Simulation summary

Compound  System  Functional  Remark  Shortest bond length N-Ga [Å]  Longest bond length N-Ga [Å]  Bond length N-C (to the adsorbate) [Å]
clean (10-10)-oriented GaN surface  surface N atom (bonded to 3 Ga, and to C of the adsorbate; level with the adsorbate-free surface's top heavy atom) beside reacted W(CO)6 (split into C6O5W (on Ga and N) and O (on Ga)), coverage 1.01 per nm²  r2SCAN+rVV10  other products may be lower  1.95  2.02  1.41